Calculated properties

Compound; Space group; Method; Result
tetragonal Ba3O5Ti; I4/mcm; G₀W₀@r2SCAN, with spin-orbit coupling where it matters, averaged at 300 K, over all directions; mean effective mass of conduction electrons from one-shot GW 1.30 mₑ
orthorhombic AlCa3Zn; Cmcm; vdW-DF-cx; cell volume per atom 29.4 Å^3/atom